First-principles data

low-density a-InGaZnO4 (ρ = 4.75 g/cm³), O atom (neighbours Ga at 1.82 Å (which has 4 O), In at 2.19 Å (5 O), In at 2.22 Å (5 O)), defect-free, quenched sample 4
functional: r2SCAN ΔSCF
remark: not checked against measurements; a learned potential made the glass
ΔE_B(O 1s) with respect to the pristine-film O average: -0.57 eV